Simulation summary

C2 Ga1 Hf4 (P6$_3$/mmc) was studied in r2SCAN meta-GGA, where its r2SCAN logarithmically averaged phonon energy ħω_log equals 15.9 meV and its r2SCAN product λ⟨ω²⟩ of EPC constant and mean square phonon frequency equals 262 meV².
Within r2SCAN meta-GGA, Al1 Si2 Tb1 (P$\bar{3}$m1) is found to have an enthalpy of formation of -0.51 eV atom⁻¹.
As3 Bi4 S1 (Pm) was studied in r²SCAN+rVV10, where its net magnetization equals 0.00 μB/atom.
Within r²SCAN+U, O6 Pa1 V3 (R3) is found to have an atomic volume of 11.7 Å^3/atom.